Computed values

Compound, Space group, Theory, Real part of the dielectric function at 633 nm, Imaginary part of the relative permittivity at 633 nm
Al2Pd8Sb, "Imm2, No. 44", r²SCAN, -3.8, 18
PdPt2Cu9, P4/mmm, r²SCAN, -11, 18